First-principles data

ZnInGaO4 (indium gallium zinc oxide) (R3m), W dopant on a Ga site (WGa), ordered structure, +3 charge state by DFT-PBEsol (remark: its small supercell probably lowers the symmetry) => minimum principal value of the onsite force-constant tensor Φii of the tungsten atom 39.0 eV/Å², intermediate principal value of the onsite force-constant tensor Φii of the tungsten atom 54.2 eV/Å², largest eigenvalue of the on-site force-constant matrix of W 54.2 eV/Å²